First-principles data

| Formula | Space group | System | Method | Remark | Result |
|---|---|---|---|---|---|
| Ag₃Tl₂BiO₆ | C2/m | - | PBEsol | - | v_t (polycrystal) 1.549 km s⁻¹; θ_D from elastic constants 204.1 K |
| ZrNiGe | P-62m | - | PBEsol | - | average volume per atom 15 Å3/atom |
| Zr₃InC | Pm-3m | - | HSE03 | without LO-TO splitting | ω_max(Γ) 571 cm⁻¹ |
| ScZrIr₂ | P4/mmm | - | PBEsol | - | in-plane ρλ product 15.54 10⁻¹⁶ Ω m²; ρ_0 × λ (∥ c) 6.649 10⁻¹⁶ Ω m² |
| MoZn₂Al | P4/mmm | +4.5% shear, axes [100] and [001] | HISS | - | lowest zone-centre optic mode frequency (negative when imaginary) 173.2 cm⁻¹ |
| Rb₄Sr₄AsPBi₂ | I4mm | - | PBEsol | - | m_e* 0.18 m₀ |
| Al5C3N | P63mc | +2% biaxial strain in the (0001) plane, other dimensions held | AK13 | - | calculated minimum direct energy gap 2.078 eV |
| double perovskite MgLa₂GeO₆ | - | - | r2SCAN+D3(BJ) | without LO-TO splitting | ω_max(Γ) 738 cm⁻¹ |
| CsInTe | P3m1 | - | AK13 | - | one-third of the trace of the high-frequency dielectric tensor 5.370; orientationally averaged refractive index in the long-wavelength limit 2.317 |
| AlSi₅Mo₂Ru₄ | I4/mmm | - | r2SCAN | - | heat of formation -0.5 eV atom⁻¹ |
| MoAlC | P4/nmm | cell parameters taken from NbAlC | r2SCAN | - | D(E) averaged from about 0.2 eV below to about 0.2 eV above E_F 0.468 states/eV per atom; unscreened plasma energy averaged over polarisation directions 6.080 eV; Drude plasma frequency for light polarized in the basal plane 7.187 eV; Drude plasma energy ħω_p along the c axis 2.758 eV; product of resistivity and electron mean free path, averaged over directions 8.864 10⁻¹⁶ Ω m²; in-plane ρλ product 6.453 10⁻¹⁶ Ω m² |
| K₂MgH₃F | Immm | - | PET-MAD-S 1.6+D3(BJ) (machine-learned potential) | - | average volume per atom 15 Å3/atom |
| Ta₄Mo | R-3m | - | EAM (force field) | - | average volume per atom 17 Å3/atom |
| MgZn₃S₃Te | Amm2 | - | DD-r2SCANH | - | calculated energy gap 2.7 eV |
| NbWTiC3 | Cm | - | PBEsol | - | bulk modulus B 288 GPa |
| Y2Fe2CSi2 | C2/m | at 6 GPa | mBEEF | - | average volume per atom 15 Å3/atom |